{"compound": "monoclinic HfO2", "space_group": "P21/c", "system": "Nb on Hf's site next to interstitial O, charge 0, spin 1/2, about C1 symmetry, nucleus: Hf with 7 O at 2.05 to 2.26 Å, 3.12 Å from the atom with the most spin", "method": "PBEsol on HSE06 geometries", "remark": "this charge is never the stable one; the isotropic part lacks core polarization", "isotropic ¹⁷⁷Hf hyperfine coupling a [MHz]": -9.14, "axial ¹⁷⁷Hf hyperfine coupling b (A∥ = a + 2b) [MHz]": -0.31}